Ca5SiO4(PO4)2 in P212121 | r²SCAN | ΔH_f: -3.22 eV atom⁻¹
ZrNiSi2 in Pbam | r²SCAN | ΔH_f: -0.72 eV atom⁻¹
BaCdGeTe4 in Ama2 | r²SCAN | ΔH_f: -0.81 eV atom⁻¹
ferberite (FeWO4) | r²SCAN | ΔH_f: -2.05 eV atom⁻¹ [expt.: formation enthalpy -276 kcal/mol (298 K)]
Ba5In4Te4S7 in Imm2 | r2SCAN+rVV10 | ΔH_f: -1.57 eV atom⁻¹
Zr2TiO6 in Pbcn | r2SCAN+rVV10 | ΔH_f: -3.65 eV atom⁻¹
La2MgVO6 in R-3 | r²SCAN | ΔH_f: -3.36 eV atom⁻¹
scheelite-type CaSeO4 | HSE06 | ΔH_f: -1.69 eV atom⁻¹ [expt.: CaSeO4 (phase not stated): formation enthalpy -1112.1 kJ/mol (powder, 298 K, solution calorimetry)]